Calculated properties

Q: What does PET-OMAD-S (machine-learned potential) give for Al2B3InP3Sb3 in No. 157?
A: The E_form is 0.00 eV/atom.

Q: What does PBEsol+D3(BJ) give for Cs2F5OSb in No. 107 (remark: doubtful: it includes the strain energy of another functional's geometry)?
A: The E_form is -2.48 eV/atom.

Q: What does r²SCAN give for As2FeHf6 in No. 189?
A: The E_form is -0.63 eV/atom.

Q: What does MACE-MPA-0 (machine-learned potential) give for inverse Heusler AlFeMn2?
A: The E_form is -0.16 eV/atom.

Task: estimate the r²SCAN result for CuRu in No. 187.
Answer: E_form 0.33 eV/atom

Task: estimate the AM05 result for Sc5Te3 in No. 193 (remark: doubtful: it includes the strain energy of another functional's geometry).
Answer: E_form -0.89 eV/atom

Task: estimate the rVV10 result for S3Sn2Te in No. 26.
Answer: E_form -0.35 eV/atom

Task: estimate the SCAN+rVV10 result for Co7Cu3 in No. 187 (remark: doubtful: it includes the strain energy of another functional's geometry).
Answer: E_form 0.06 eV/atom

Q: What does SG4 give for Au12Cu3Zn in No. 229?
A: The E_form is -0.06 eV/atom.

Task: estimate the r²SCAN result for O3PbRb2 in No. 62.
Answer: E_form -1.35 eV/atom

Q: What does GGA-PBEsol give for BaSr2Mg2As4 in C2/m?
A: The E_form is -0.97 eV/atom.

Q: What does r²SCAN give for MgHg2Zn2Te5 in Imm2?
A: The E_form is -0.50 eV/atom.

Q: What does r²SCAN+SOC give for BaCu2Si in No. 59 (remark: doubtful: it includes the strain energy of another functional's geometry)?
A: The E_form is -0.29 eV/atom.

Task: estimate the r²SCAN result for CaCdOS in No. 25.
Answer: E_form -1.86 eV/atom

Task: estimate the DFT-LDA result for a two-dimensional structure of HfSe8Sn2Zr (remark: doubtful: it includes the strain energy of another functional's geometry).
Answer: E_form -0.71 eV/atom

Q: What does DFT-LDA give for GeI4Pb in No. 12 (remark: doubtful: it includes the strain energy of another functional's geometry)?
A: The E_form is -0.79 eV/atom.